Q: What does rev-vdW-DF2 give for orthorhombic AlBN2 (Pmc21) (remark: doubtful: it includes the strain energy of another functional's geometry)?
A: The excess enthalpy over a mechanical mixture of P63mc AlN and P63mc BN is 249.0 meV per atom.